Formula; Space group; System; Functional; Remark; Result; experiment
orthorhombic BaCs2ClI3; Immm; -; r2SCAN0; -; calculated minimum direct energy gap 5.739 eV; -
PtS; P42/m; -1% biaxial strain in the (100) plane; HSE06; -; "calculated minimum direct energy gap 1.331 eV; energy relative to the unstrained structure 2.701 meV atom⁻¹; average of the two in-plane principal stresses (tension taken as positive) -2.495 GPa"; unstrained PtS (P42/mmc): band gap 0.64 eV (thermal gap)
monoclinic SnGeSSe3; P21/m; -; optPBE-vdW; doubtful: the gap is so narrow that the bands may be crossed or inverted; calculated minimum direct energy gap 0.247 eV; -
CsKSe; P4/nmm; -; HSE06; -; "calculated minimum direct energy gap 2.896 eV; hole conductivity effective mass (directional harmonic mean) 1.715 m0; optical transition energy (median) 6.327 eV"; -